Calculated properties

* tetragonal Sr₄AsBiO (space group I4mm, No. 107): MACE-MPA-0+D3(BJ) (machine-learned potential) V/N 29 Å^3/atom
* orthorhombic Li₂NaSe₈S (space group Imm2, No. 44): r²SCAN+D3(BJ)-ATM V/N 23 Å^3/atom
* TiNbMoPt (space group F-43m): SCAN V/N 16 Å^3/atom
* trigonal ZnLiNaS₂ (space group P3m1, No. 156): r²SCAN V/N 18 Å^3/atom
* Ag2AuCu5 (space group Cmmm): EAM (force field) (remark: doubtful: it relaxed to a cell whose proportions differ from the given one's by over 8%) V/N 14 Å^3/atom
* tetragonal Ag₂BeGeSe₄ (space group I4̄, No. 82): GGA-PBEsol V/N 22 Å^3/atom
* tetragonal PdTa₂ (space group P4/nmm, No. 129): MS-PBEl V/N 17 Å^3/atom
* tetragonal Ga₃Co₂Mn (space group P4/mmm, No. 123), (110)-plane biaxial strain: -2.4%: r²SCAN+rVV10 V/N 12 Å^3/atom